First-principles data

Calculations on nickel monoxide (space group Fm3̄m) (temperature: 300) with r2SCAN+U yield a 4-phonon to total scattering rate ratio τ_4ph⁻¹/τ_tot⁻¹ for heat-carrying modes (phonon BTE, r2SCAN+U, 300 K) of 9.0 %, a phonon mean free path at 50% cumulative lattice thermal conductivity at room temperature (BTE, r2SCAN+U) of 161.1 nm and a Δκ_lat/κ_lat on full isotopic enrichment of every element (r2SCAN+U, 300 K) of 4.0 %. Calculations on Ge₄S₆Si (space group Cc) with DD-RSH-CAM with spin-orbit coupling yield a calculated energy by which the lowest direct gap exceeds the band gap with the DD-RSH-CAM functional of 0.16 eV. With PBEsol, we obtain for H₆MgZr₂ (space group P3̄m1) a calculated band-gap energy of 0.00 eV. Calculations on BMoO₃ (space group P6₃22) with r2SCAN+U yield a phonon mean free path at 50% cumulative lattice thermal conductivity at room temperature (BTE, r2SCAN+U) of 74.6 nm and a 4-phonon to total scattering rate ratio τ_4ph⁻¹/τ_tot⁻¹ for heat-carrying modes (phonon BTE, r2SCAN+U, 300 K) of 3.2 %. With r2SCAN, we obtain for Ta9Ir8AuGa2Ge7 (space group P3m1) a bulk modulus K of 207 GPa. Calculations on the (011) surface of FeNbO4 (space group P21212) with r2SCAN+U yield a surface energy of 0.94 J/m^2. Calculations on O₄Sc₅ (space group P3̄m1) with anisotropic Eliashberg theory in r2SCAN yield an anisotropic Migdal–Eliashberg critical temperature Tc calculated with r²SCAN of 12.3 K. Calculations on RhPS (space group Pca21) with HSE06 yield a calculated Eg^dir of 2.55 eV and a calculated electronic band gap Eg with SOC included of 2.20 eV. With HSE06, we obtain for Li₂Nb₄O₁₁ (space group R3̄c) a magnetic moment per atom of 0.00 μ_B/atom. With r2SCAN, we obtain for C₈Na₅S₂ (space group Imm2) a volume per atom of 16.0 A^3/atom. With r2SCAN, we obtain for Pd₂PtTa (space group I4/mmm) a volume per atom of 15.3 A^3/atom. Calculations on AlO₃Rh (space group R3m) with r2SCAN yield a rigidity modulus of 120 GPa and an elastic modulus of 309 GPa. With r2SCAN, we obtain for C₂NZr₃ (space group P3̄m1) a rigidity modulus of 182 GPa and an elastic modulus of 436 GPa. Calculations on AgMg2InS4 (space group Cmmm) with r2SCAN+rVV10 yield a rigidity modulus of 43 GPa and an elastic modulus of 110 GPa. With r2SCAN, we obtain for CoNi₃Si₈ (space group R3̄m) a rigidity modulus of 78 GPa and an elastic modulus of 203 GPa. With r2SCAN's bands fitted to HSE06's (with spin-orbit coupling), we obtain for GeSbTe (space group P3m1) (temperature: 900, bands: hse06, carriers: electrons, doping: 19) an Eg used (HSE06+SOC) of 0.08 eV.